Within PET-OMat-S (machine-learned potential), Ti2NbNi3 (Amm2, #38) is found to have a ΔEf of -0.07 eV per atom.
Within PET-OMat-S (machine-learned potential), TiAg2Al (P4/mmm, #123) is found to have a lowest zone-centre optic mode frequency (negative when imaginary) of 82.30 cm-1.
Within OFR2, Ti4CoAu (P4/mmm) (remark: doubtful: it includes the strain energy of another functional's geometry) is found to have a ΔEf of -0.34 eV per atom.
Within r2SCAN meta-GGA, Ba2BiAsO6 (R-3, #148) (same cell size and shape as Ba2BiSbO6) (remark: doubtful) is found to have a bulk elastic modulus of 94 GPa.
GeSe2 (Fdd2, #43) (biaxial ε∥ = -2.4%, (100) plane) was studied in PET-OMat-S+D3(BJ) (machine-learned potential), where its atomic volume equals 28.0 Å3/atom.
Within SevenNet-0 (machine-learned potential), BaLa5O8 (I-4, #82) is found to have a ΔEf of -3.18 eV per atom.
MgGeAs2 (I-42d) was studied in DFT (PBEsol), where its density equals 4.151 g/cm³, its mean nearest-neighbor separation equals 2.484 Å, its lattice parameter a equals 5.974 Å, its lattice constant c equals 11.06 Å and its mean bond length between the Mg site and its 4 nearest neighbours equals 2.614 Å.
C3H9ISn (P21/m, #11) was studied in r2SCAN+D3(BJ), where its computed minimum vertical band gap equals 4.393 eV.
Within DFT-LDA, Al6Se5S (P3m1, #156) is found to have a directionally averaged hole effective mass (harmonic mean) of 0.455 m_0.
Within rev-vdW-DF2, Sc2S2Se (R-3m, #166) is found to have an elastic stiffness coefficient c13 of 12.78 GPa, an elastic stiffness coefficient c33 of 43.95 GPa, an elastic stiffness coefficient c44 of 10.07 GPa and a VRH Poisson's ratio of 0.257.
Hf2Pd3Au4 (C2/m, #12) was studied in r2SCAN meta-GGA, where its ΔEf equals -0.63 eV per atom.
CaSc2CSn (P4/mmm, #123) was studied in HSE06 hybrid DFT (remark: doubtful: it includes the strain energy of another functional's geometry), where its ΔEf equals -0.67 eV per atom.